We ran B2GP-PLYP-D3(BJ)//ωB97X-D3(BJ) on gaseous SiEtCl2 (name: dichloro(ethyl)silicon) and found that its adiabatic electron affinity is 2.12 eV. When the etch step (*N)2(*NH)Si(NH2) + HF(g) + HF(g) → (*N)2(*NH)SiF + HF(g) + NH3(g) (HF replacing NH2, with a second HF as the proton's relay) on β-Si3N4(0001) with a NH2 coverage of 6.0 nm⁻² and a NH coverage of 6.0 nm⁻² (surface unit cell of 1.50 nm²) is calculated with ωB97M-V//r2SCAN+rVV10 (remark: r2SCAN+rVV10 missed its lab check on barriers; a higher saddle may lie on the way; the saddle covers only a later part of the step; the saddle covers only part of the step), the reverse barrier from the adsorbed products is 1.44 eV. We ran HSE06 hybrid DFT on Sc on Ga's site next to interstitial H in wurtzite GaN [P63mc] (net spin 1 μB at charge 0 and 0 μB at charge -1) (remark: one charge is never the lowest (negative U); the pair isn't bound at some charges; from an extrapolated curve; such barriers missed their lab check, and real ones can be far lower) and found that its classical barrier for hole capture at charge state -1 (configuration-coordinate diagram) is 0.40 eV. When the reaction Cu(dmap)2* → Cu(dmap)* + dmap* on Al-terminated θ-CuAl2(001) precovered with 1.6 dmap per nm² (1.83 nm² cell, dmap: 1-dimethylamino-2-propoxide) is calculated with rev-vdW-DF2 (remark: this method missed its lab check on clean surfaces' barriers; the layer rearranges into a higher form than its reference, and a lower one may exist; the surface itself rearranges; the barrier may be far too high, as the top wasn't joined to the reactant; no saddle, as the path falls straight to the products), the barrier along the proposed path, relative to the adsorbed reactant is 0.71 eV. When a Br atom (bonded to 2 Ru and Al of the surface) of reacted HBr (split into Br (on Al and Ru) and H (on Ru)) on clean RuAl(110) surface (at a coverage of 1.00/nm²) is calculated with r2SCAN ΔSCF on r2SCAN+rVV10 geometries (remark: not checked against measurements; other products may be lower), the Br 3d5/2 binding energy plus the adsorbate-free surface's work function minus the 3d5/2 binding energy of Br bonded to H in gaseous HBr is -3.55 eV, the Br 3d5/2 XPS shift due to initial-state effects, relative to H-bound Br in HBr vapor, after adding the work function of the surface without adsorbate is 0.46 eV and the final-state contribution to the Br 3d5/2 core-level shift relative to Br bonded to H in gas-phase HBr, with the work function of the adsorbate-free surface added is -4.01 eV. When aqueous-phase Si–O bond cleavage by H2O, aided by H3PO4, in the SiO_xN_y model cluster Si(OSiH3)2(NH2)-OSiH3 (with 3 extra explicit water molecules and 1 M etchant, via an associative route) is calculated with ωB97M-V/SMD//B3LYP-D4 (remark: this method missed its lab check), the Gibbs energy of activation at 25 °C taken as the largest increase from the reactants or any preceding minimum is 30.6 kJ mol⁻¹, the per-bond log10 TST rate (rate in s⁻¹) for 1 M etchant at T = 25 °C is 7.4 and the dilute-limit log k at 25 °C (k = second-order Eyring rate constant per bond in M⁻¹ s⁻¹) is 7.4. We ran GGA-PBEsol on SrHfO3 perovskite (1 Sr_Hf + 1 O vacancy per 8 f.u.) (lowest-energy configuration found, zero stress, space group P1, pseudocubic axes with a ≤ b ≤ c) (remark: not checked against measurements) and found that its lattice constant a is 4.078 angstrom, its unit-cell edge length b is 4.107 angstrom, its c lattice parameter is 4.132 angstrom, its formula-unit volume is 69.20 Å^3, its mean octahedron–anion–octahedron bond angle is 154.8 degrees and its maximum angular distortion of the unit cell from 90° is 0.6 degrees. We ran r2SCAN meta-GGA on an O atom (neighbours Zn at 1.86 Å (which has 3 O), In at 2.03 Å (4 O), In at 2.19 Å (6 O); 2.82 Å from the defect) at an O vacancy (charge +2; the missing O was bonded to 2 In and 1 Ga; nearest metals In at 2.4 Å, In at 2.5 Å, Ga at 2.9 Å, Ga at 3.0 Å and Zn at 3.1 Å) in low-density amorphous InGaZnO4 (5.53 g/cm³) (remark: such values missed their lab check; a learned potential made the glass) and found that its ¹⁷O quadrupole coupling constant (C_Q) is 6.28 MHz and its η (EFG) is 0.47. We ran HSE06-D3(BJ)//r2SCAN+rVV10 on the reaction O-H* + Ru(EtCp)2 → O-Ru(EtCp)* + EtCpH (Ru(EtCp)2 = bis(ethylcyclopentadienyl)ruthenium) at a full inhibitor layer of butyltrihydroxysilane (bound by Si(nBu)(OH)3 → SiC4H11O3* + H*; 2.8 per nm²) on methylated amorphous SiO2 with 2.8 Si-CH3/nm² and 1.4 OH/nm² (model of SiOCH) (1.45 nm² surface unit cell) (remark: not checked against measurements; one patch of a glass that a learned potential made; the slab may have a lower form) and found that its final-state energy with products adsorbed, relative to reactants at infinite separation is 2.01 eV and its ΔEr for non-interacting reactants going to non-interacting products is 2.84 eV. When the point defect Si_i in alpha-germanium telluride [R3m] (best-case growth conditions for incorporation, μ_Si = -0.11 eV with the elemental standard state as zero) is calculated with r2SCAN+rVV10 with HSE06 band edges (remark: a lower state may be missing; the guest may have taken a host atom's site; not checked against measurements), the E_f(q = +2, EF = E_VBM) is 2.15 eV. When gaseous Co(O2CH)2⁺ (triplet, cation of: bis(formato)cobalt) is calculated with ωB97X-D3(BJ), the Co–O interatomic distance (central atom to ligand) is 1.872 angstrom, the min ∠O-Co-O is 69 degrees and the largest O–Co–O bond angle is 180 degrees. When P on N's site at the prismatic stacking fault on (11-20) in AlN [P63mc] (with a shift of 1/2[1-101], charge 0) is calculated with HSE06 on r2SCAN geometries (remark: not checked against measurements), the ΔE_seg (site adjacent to the fault plane, nearest position, negative = segregation favored) is -0.537 eV. When an O vacancy near the interface of monoclinic HfO2(001) on amorphous SiO2 (5.9 Å into the monoclinic HfO2 from interface 1, at a site bonded to 3 Hf) is calculated with r2SCAN meta-GGA (remark: one site in one model; the same calculation in HSE06 missed its lab check), the effective correlation energy U_eff at charge state +1 is 0.53 eV, the effective correlation energy U_eff at charge state 0 is 1.24 eV and the effective correlation energy U_eff at charge state -1 is 0.16 eV. We ran r2SCAN meta-GGA on O at the Σ5 (210)[001] symmetric tilt grain boundary in fcc Rh (solute in interstitial positions, 3.1 per nm² of boundary area) and found that its min. O-Rh interatomic distance, d_min is 1.98 angstrom, its Bader charge of the O solute is -0.88 e and its Δδn (normal expansion, relative to clean GB) is 0.14 angstrom. When the (C_O + C_O) complex in HZO [Pc] (polar orthorhombic phase, Hf and Zr in alternate (001) planes, charge 0, on the O site with 2 Hf at 2.12 to 2.24 Å and 2 Zr at 2.15 to 2.26 Å and the O site with 2 Hf at 2.13 to 2.25 Å and 2 Zr at 2.13 to 2.26 Å, atom: Zr with 5 O at 2.05 to 2.28 Å and 2 C at 2.18 to 2.19 Å, 2.2 Å from the defect) is calculated with r2SCAN ΔSCF (remark: such values missed their lab check, which had only other elements), the EB(Zr 3d) − EB(Zr 3d, perfect crystal) is -1.72 eV, the initial-state term of ΔEB(Zr 3d) (defective minus perfect crystal) is -1.32 eV and the screening contribution to the Zr 3d binding-energy shift with respect to the pristine crystal is -0.40 eV. We ran HSE06 ΔSCF on r2SCAN geometries on the (Ge_Zr + F_i) complex in monoclinic zirconia [P21/c] (charge -3, atom: F with 3 Zr at 2.20 to 2.65 Å and 6 O at 2.32 to 2.75 Å, part of the defect) (remark: such values missed their lab check, which had only other elements) and found that its F 1s core-level shift with respect to F_O in the +1 charge state is -2.60 eV. We ran harmonic transition-state theory on r2SCAN+rVV10//rev-vdW-DF2 on the reaction CH* → C* + H* on Al/Sc-terminated Al3Sc(111) precovered with 13.8 Al per nm² (1.16 nm² surface supercell) (remark: the same calculation in rev-vdW-DF2 missed its lab check on clean surfaces' barriers) and found that its log10 kf(200 °C) in s⁻¹ is -2.5, its log10 kf(300 °C) in s⁻¹ is 0.3, its log10 kf(400 °C) in s⁻¹ is 2.2 and its common logarithm of the rate constant of the back reaction in s⁻¹ per site, at 300 °C and unit coverages is 6.0. When an S atom (bonded to H and C, and to Hf of the surface) of intact adsorbed MeSH on amorphous HfO2 bearing 6.7 OH groups per square nanometer (at a coverage of 0.84/nm²) is calculated with PBEsol ΔSCF on r2SCAN+rVV10 geometries (remark: its lab check passed, but had no case like this; one small patch, and a learned potential made the glass), the sulfur 2p3/2 ionisation energy referred to the adsorbate-free surface's vacuum level after calibration against a single measured line is 168.40 eV. When t-phase (P42/nmc) HfO2 with Zr dopants on 75% of cation sites filling adjacent cation planes in turn, planes normal to c in the polar phase (variable-cell relaxation to zero stress, Zr24Hf8O64 supercell) is calculated with r2SCAN+rVV10, the mass per unit volume is 7.206 g/cm^3 and the effective infrared-active mode frequency is 193 cm^-1. We ran scalar-relativistic ωB97M-V on an isolated pair of neutral Ar and Hf atoms (lowest electronic state found, relative to the separate atoms) (remark: not checked against measurements) and found that its potential energy of interaction with the atoms 0.3 Å apart is 7537.8 eV, its potential energy of interaction with the atoms 0.35 Å apart is 5029.7 eV, its potential energy of interaction with the atoms 0.4 Å apart is 3476.1 eV, its potential energy of interaction with the atoms 0.45 Å apart is 2441.5 eV, its potential energy of interaction with the atoms 0.5 Å apart is 1744.7 eV and its potential energy of interaction with the atoms 0.6 Å apart is 954.5 eV. When MoO2Cl2 adsorbed on a full inhibitor layer of pyrrole (bound by pyrrole + OH* → C4H4N* + H2O; 2.7 per nm²), less one molecule per cell, on amorphous Al2O3 surface bearing 7.2 OH groups per nm² (1.11 nm² surface unit cell) is calculated with HSE06-D3(BJ)//r2SCAN+rVV10 (remark: not checked against measurements; one patch of a glass that a learned potential made; the slab has a lower form), the energy of molecular adsorption, with negative values meaning bound is -1.22 eV. We ran BEEF-vdW on rescaled rev-vdW-DF2 geometries on Mo_Si in NiSi(111) (Ni/Si-terminated, site depth 4.9 Å) (axes chosen so that b < a < c) (remark: the same calculation in rev-vdW-DF2 missed its lab check on pure metals) and found that its energy to replace one silicon atom with molybdenum using the elemental solids as reservoirs is 2.46 eV. We ran DFT-LDA on In-substituted wurtzite Zn0.67Mg0.33O (cation-site fraction 8.33%) with compensating cation vacancies (cation-site fraction 4.17%) (zero external stress, random alloy modelled by one Zn26Mg16In4O48 SQS) (remark: not checked against measurements) and found that its k_t² is 36.0 %. When gaseous CuH2⁻ (singlet, anion of: copper dihydride) is calculated with ωB97X-D3(BJ), the Cu–H interatomic distance (central atom to ligand) is 1.581 angstrom and the H–Cu–H interatomic angle is 180 degrees.